* In₀.₅₆₂₅Al₀.₄₃₇₅Sb/In₀.₄₃₇₅Al₀.₅₆₂₅Sb interface on a (001) In₀.₅₆₂₅Al₀.₄₃₇₅Sb substrate: HSE06 with spin–orbit coupling electron barrier from the first layer into the second 0.125 eV, hole barrier from the first layer into the second 0.031 eV, calculated first layer's gap 0.883 eV, calculated second layer's gap 1.040 eV
* GaSb/In₀.₆₂₅Al₀.₃₇₅As₀.₅₆₂₅Sb₀.₄₃₇₅ interface on a (110) GaSb substrate: HSE06 with spin–orbit coupling electron barrier from the first layer into the second -0.253 eV, hole barrier from the first layer into the second 0.435 eV, calculated first layer's gap 0.593 eV, calculated second layer's gap 0.775 eV
* YInO₃/CaSnO₃ interface on a (001) YInO₃ substrate: a dielectric-dependent hybrid with spin–orbit coupling (remark: this method failed a lab check: barrier for electrons) electron barrier from the first layer into the second -1.168 eV
* In₀.₈₇₅Al₀.₁₂₅As/In₀.₉₃₇₅Ga₀.₀₆₂₅P interface on a (001) In₀.₉₃₇₅Ga₀.₀₆₂₅P substrate: HSE06 with spin–orbit coupling electron barrier from the first layer into the second 0.295 eV, hole barrier from the first layer into the second 0.511 eV, calculated first layer's gap 0.606 eV, calculated second layer's gap 1.412 eV
* In₀.₆₈₇₅Al₀.₃₁₂₅P/Al₀.₁₂₅Ga₀.₈₇₅As interface on a (001) In₀.₈₇₅Ga₀.₁₂₅P substrate: HSE06 with spin–orbit coupling electron barrier from the first layer into the second -0.374 eV, hole barrier from the first layer into the second -0.600 eV, calculated first layer's gap 1.954 eV, calculated second layer's gap 0.980 eV
* In₀.₀₆₂₅Ga₀.₉₃₇₅P/GaAs₀.₂₅P₀.₇₅ interface on a (001) In₀.₀₆₂₅Ga₀.₉₃₇₅P substrate: HSE06 with spin–orbit coupling electron barrier from the first layer into the second 0.013 eV, hole barrier from the first layer into the second -0.176 eV, calculated first layer's gap 2.208 eV, calculated second layer's gap 2.045 eV
* Si₀.₉₃₇₅Sn₀.₀₆₂₅/Si₀.₅Ge₀.₅ interface on a (110) Si₀.₅Ge₀.₅ substrate: HSE06 with spin–orbit coupling electron barrier from the first layer into the second 0.220 eV, hole barrier from the first layer into the second -0.190 eV, calculated first layer's gap 0.962 eV, calculated second layer's gap 0.991 eV
* Ba₀.₅Pb₀.₅Zr₀.₂₅Ti₀.₇₅O₃/LaScO₃ interface on a (001) LaScO₃ substrate: a dielectric-dependent hybrid with spin–orbit coupling (remark: this method failed a lab check: barrier for electrons) electron barrier from the first layer into the second 2.684 eV
* Si₀.₇₅Ge₀.₂₅/Si₀.₉₀₆₂₅Sn₀.₀₉₃₇₅ interface on a (001) Si₀.₇₅Ge₀.₂₅ substrate: HSE06 with spin–orbit coupling electron barrier from the first layer into the second -0.074 eV, hole barrier from the first layer into the second -0.128 eV, calculated first layer's gap 1.020 eV, calculated second layer's gap 0.818 eV
* AlAs0.6875Sb0.3125/In0.375Ga0.625As on InP(001): HSE06 with spin–orbit coupling electron barrier from the first layer into the second -0.752 eV, hole barrier from the first layer into the second -0.169 eV, calculated first layer's gap 1.523 eV, calculated second layer's gap 0.602 eV
* In₀.₀₆₂₅Al₀.₆₈₇₅Ga₀.₂₅Sb/Cd₀.₃₇₅Mg₀.₆₂₅Se₀.₆₂₅Te₀.₃₇₅ interface on a (110) InAs substrate: HSE06 with spin–orbit coupling (remark: this method failed a lab check: barrier for electrons) electron barrier from the first layer into the second -0.464 eV
* In₀.₈₇₅Al₀.₁₂₅As₀.₃₁₂₅P₀.₆₈₇₅/In₀.₄₃₇₅Al₀.₅₆₂₅As interface on a (001) In₀.₃₇₅Al₀.₆₂₅As substrate: HSE06 with spin–orbit coupling electron barrier from the first layer into the second 0.316 eV, hole barrier from the first layer into the second -0.013 eV, calculated first layer's gap 1.300 eV, calculated second layer's gap 1.603 eV
* Si₀.₁₂₅Ge₀.₈₇₅/In₀.₁₂₅Ga₀.₈₇₅As₀.₈₇₅P₀.₁₂₅ interface on a (110) GaAs substrate: HSE06 with spin–orbit coupling (remark: this method failed a lab check: barrier for electrons) electron barrier from the first layer into the second -0.025 eV
* InP/InAs₀.₄₃₇₅P₀.₅₆₂₅ interface on a (001) In₀.₅₆₂₅Ga₀.₄₃₇₅As substrate: HSE06 with spin–orbit coupling electron barrier from the first layer into the second -0.196 eV, hole barrier from the first layer into the second -0.275 eV, calculated first layer's gap 1.365 eV, calculated second layer's gap 0.894 eV
* In₀.₂₅Al₀.₇₅P/GaAs₀.₇₅P₀.₂₅ interface on a (110) GaAs substrate: HSE06 with spin–orbit coupling electron barrier from the first layer into the second 0.074 eV, hole barrier from the first layer into the second -0.760 eV, calculated first layer's gap 2.154 eV, calculated second layer's gap 1.468 eV
* In₀.₈₇₅Al₀.₁₂₅As₀.₂₅P₀.₇₅/In₀.₅₆₂₅Al₀.₃₇₅Ga₀.₀₆₂₅As₀.₆₂₅P₀.₃₇₅ interface on a (001) InP substrate: HSE06 with spin–orbit coupling electron barrier from the first layer into the second 0.159 eV, hole barrier from the first layer into the second -0.057 eV, calculated first layer's gap 1.354 eV, calculated second layer's gap 1.456 eV